Si2N2O (disilicon dinitride oxide) (Cmc2_1, no. 36), carbon dopant on a nitrogen site next to a carbon dopant on a nitrogen site, charge +2, C1 symmetry, local vibrational mode: the highest of 2, shared by the defect's C and C by HSE06 at r2SCAN's lattice (remark: its lab check passed, but had no case like this; the structure may be metastable in r2SCAN; may lie within the host's longitudinal optical band) → harmonic wavenumber 1330 cm-1
intermediate of the gas-phase ligand exchange Ni(CH2CHCH2)Cp + AlH3 → NiHCp + AlH2(CH2CHCH2), total spin 0, having both the existing and the new bonds by PW6B95-D3(BJ)//ωB97X-D3(BJ) (remark: not checked against measurements) → enthalpy at 298 K relative to the separated reactants -90.1 kJ/mol
θ-CuGa2 (P4/mmm) by DFT-r2SCAN → lattice constant a 2.8161 Å, lattice constant c 5.7417 Å [experiment: a = 2.83, c = 5.84 Å (tetragonal, 3-atom cell)]
amorphous Si3N4 with 4.3 NH2 and 4.3 NH per nm², reaction [C4H7O2]* + HfCp(NMe2)3 → NMe2* + [C4H7O2]Hf(C5H5)(NMe2)2 (HfCp(NMe2)3 = (cyclopentadienyl)tris(dimethylamido)hafnium) at a full inhibitor layer of butanoic acid (bound by nPrCOOH + NH2* → C4H7O2* + NH3; 4.3 per nm²), 1.16 nm² cell, gas at 10 Pa by transition-state theory on r2SCAN+rVV10 (remark: not checked against measurements; from a constrained structure, not a true saddle; its edge-sharing tetrahedra may be unusually reactive; one patch of a glass that a learned potential made; the slab has a lower form; with estimated vibrations) → log10 of the prefactor of the reaction from the adsorbed state in s⁻¹ (250 °C) 11.0, log10 of the rate constant of the reaction from the adsorbed state in s⁻¹ (250 °C) -53.3